Simulation summary

cubic copper diselenide, structure optimized with r2SCAN by LAK + Boltzmann transport with a constant relaxation time (remark: the same calculation in r2SCAN missed its lab check on Hall coefficients for a constant mean free path) → ordinary weak-field Hall coefficient at 295 K (negative if electron-like) 3.62 ×10⁻¹⁰ m³/C
Li5Na2Sn4 [R-3m], structure optimized with r2SCAN by r2SCAN+SOC + Boltzmann transport with a constant mean free path (remark: the same calculation in r2SCAN missed its lab check; so anisotropic that a polycrystal's value can lie far from the mean; numerically unsure, as it hardly conducts in one direction) → ordinary weak-field Hall coefficient at 295 K (negative if electron-like) (field along a) -0.862 ×10⁻¹⁰ m³/C, ordinary weak-field Hall coefficient at 295 K (negative if electron-like) (field along c) -5.37 ×10⁻¹⁰ m³/C, ordinary weak-field Hall coefficient at 295 K (negative if electron-like) (averaged over directions) -2.37 ×10⁻¹⁰ m³/C
ScPt2Sn [Fm-3m], r2SCAN structure by r2SCAN + Boltzmann transport with a constant relaxation time (remark: this method missed its lab check on Hall coefficients for a constant mean free path; the lattice has imaginary phonons at 295 K in one or more functionals) → ordinary weak-field Hall coefficient at 295 K (negative if electron-like) 0.900 ×10⁻¹⁰ m³/C
L12 Pd3Sc [Pm-3m], structure optimized with r2SCAN by HSE06 + Boltzmann transport with a constant mean free path (remark: the same calculation in r2SCAN missed its lab check) → ordinary weak-field Hall coefficient at 295 K (negative if electron-like) 1.36 ×10⁻¹⁰ m³/C
Al4Ba7Ge9 [Fmm2], r2SCAN-relaxed structure, c < a < b by r2SCAN + Boltzmann transport with a constant mean free path (remark: this method missed its lab check; the bands' parts of the mean Hall coefficient nearly cancel, so unequal scattering could change even its sign; so anisotropic that a polycrystal's value can lie far from the mean) → ordinary weak-field Hall coefficient at 295 K (negative if electron-like) (field along a) 13.8 ×10⁻¹⁰ m³/C, ordinary weak-field Hall coefficient at 295 K (negative if electron-like) (field along b) 3.20 ×10⁻¹⁰ m³/C, ordinary weak-field Hall coefficient at 295 K (negative if electron-like) (field along c) -29.8 ×10⁻¹⁰ m³/C, ordinary weak-field Hall coefficient at 295 K (negative if electron-like) (averaged over directions) -4.26 ×10⁻¹⁰ m³/C
Li2Pd3B [P4332], r2SCAN structure by r2SCAN+SOC + Boltzmann transport with a constant relaxation time (remark: the same calculation in r2SCAN missed its lab check on Hall coefficients for a constant mean free path) → ordinary weak-field Hall coefficient at 295 K (negative if electron-like) -17.6 ×10⁻¹⁰ m³/C
D022 Ni3V [I4/mmm], structure optimized with r2SCAN by HSE06 + Boltzmann transport with a constant relaxation time (remark: the same calculation in r2SCAN missed its lab check on Hall coefficients for a constant mean free path; a component's sign depends on the scattering that is assumed) → ordinary weak-field Hall coefficient at 295 K (negative if electron-like) (field along a) 1.30 ×10⁻¹⁰ m³/C, ordinary weak-field Hall coefficient at 295 K (negative if electron-like) (field along c) 3.25 ×10⁻¹⁰ m³/C, ordinary weak-field Hall coefficient at 295 K (negative if electron-like) (averaged over directions) 1.95 ×10⁻¹⁰ m³/C
hafnium lead carbide [P63/mmc], structure optimized with r2SCAN by r2SCAN+SOC + Boltzmann transport with a constant mean free path (remark: the same calculation in r2SCAN missed its lab check; so anisotropic that a polycrystal's value can lie far from the mean) → ordinary weak-field Hall coefficient at 295 K (negative if electron-like) (field along a) -4.49 ×10⁻¹⁰ m³/C, ordinary weak-field Hall coefficient at 295 K (negative if electron-like) (field along c) -1.38 ×10⁻¹⁰ m³/C, ordinary weak-field Hall coefficient at 295 K (negative if electron-like) (averaged over directions) -3.45 ×10⁻¹⁰ m³/C
Pd5HgP [P4/mmm], r2SCAN structure by r2SCAN + Boltzmann transport with a constant relaxation time (remark: this method missed its lab check on Hall coefficients for a constant mean free path; the mean Hall coefficient's sign depends on the scattering that is assumed) → ordinary weak-field Hall coefficient at 295 K (negative if electron-like) (field along a) 0.352 ×10⁻¹⁰ m³/C, ordinary weak-field Hall coefficient at 295 K (negative if electron-like) (field along c) -1.57 ×10⁻¹⁰ m³/C, ordinary weak-field Hall coefficient at 295 K (negative if electron-like) (averaged over directions) -0.290 ×10⁻¹⁰ m³/C
YPt2Si2 [P4/nmm], r2SCAN structure by PBEsol + Boltzmann transport with a constant mean free path (remark: the same calculation in r2SCAN missed its lab check) → ordinary weak-field Hall coefficient at 295 K (negative if electron-like) (field along a) 0.495 ×10⁻¹⁰ m³/C, ordinary weak-field Hall coefficient at 295 K (negative if electron-like) (field along c) 1.48 ×10⁻¹⁰ m³/C, ordinary weak-field Hall coefficient at 295 K (negative if electron-like) (averaged over directions) 0.823 ×10⁻¹⁰ m³/C
IrO2 [P42/mnm], r2SCAN structure by r2SCAN + Boltzmann transport with a constant relaxation time (remark: this method missed its lab check on Hall coefficients for a constant mean free path) → ordinary weak-field Hall coefficient at 295 K (negative if electron-like) (field along a) 2.49 ×10⁻¹⁰ m³/C, ordinary weak-field Hall coefficient at 295 K (negative if electron-like) (field along c) -1.09 ×10⁻¹⁰ m³/C, ordinary weak-field Hall coefficient at 295 K (negative if electron-like) (averaged over directions) 1.30 ×10⁻¹⁰ m³/C
Sr2PbGe2 [Cmmm], r2SCAN structure, axes a < c < b by LAK + Boltzmann transport with a constant mean free path (remark: the same calculation in r2SCAN missed its lab check; a component's sign depends on the scattering that is assumed) → ordinary weak-field Hall coefficient at 295 K (negative if electron-like) (field along a) 5.71 ×10⁻¹⁰ m³/C, ordinary weak-field Hall coefficient at 295 K (negative if electron-like) (field along b) 0.538 ×10⁻¹⁰ m³/C, ordinary weak-field Hall coefficient at 295 K (negative if electron-like) (field along c) 6.20 ×10⁻¹⁰ m³/C, ordinary weak-field Hall coefficient at 295 K (negative if electron-like) (averaged over directions) 4.15 ×10⁻¹⁰ m³/C